[r2SCAN on r2SCAN+rVV10 geometries] unsupported 6-cation-layer ZrO2 (111) slab cleaved from the monoclinic P21/c phase, bare, doped with 2 Al for Zr and 1 O vacancy per 49 Å² cell, dopants in the second cation layer (remark: not checked against measurements): solution energy (taking up corundum and giving off monoclinic ZrO2) = 1.045 eV per Al, change on doping in the vacuum-level step (face near the dopants minus far face) = -0.16 eV
[r2SCAN on r2SCAN+rVV10 geometries] isolated (0001)-oriented La2O3 film with 6 cation layers, taken from the hexagonal P-3m1 structure, indexed on a 3.9 × 3.9 × 6.1 Å cell, 2×2 cell, bare, doped with 1 Al for La per 53 Å² cell, dopants in the second cation layer (remark: not checked against measurements): solution energy (taking up corundum and giving off hexagonal La2O3) = 1.118 eV per Al, change on doping in the vacuum-level step (face near the dopants minus far face) = 0.61 eV
[LDA on r2SCAN+rVV10 geometries] freestanding (110)-oriented rutile TiO2 (P42/mnm) film 6 cation layers thick, 2×1 cell, bare, doped with 2 Al for Ti and 1 O vacancy per 38 Å² cell, dopants in the second cation layer (remark: not checked against measurements): solution energy (taking up corundum and giving off rutile TiO2) = 0.979 eV per Al, change on doping in the vacuum-level step (face near the dopants minus far face) = 0.50 eV
[r2SCAN+rVV10] unsupported 6-cation-layer HfO2 (111) slab cleaved from the monoclinic P21/c phase, bare, doped with 1 Al for Hf and 1 interstitial H per 49 Å² cell, dopants in the middle layers (remark: not checked against measurements): solution energy (taking up corundum and H2O and giving off monoclinic HfO2) = 1.034 eV per Al, magnitude of the change on doping in the vacuum-level step = 0.20 eV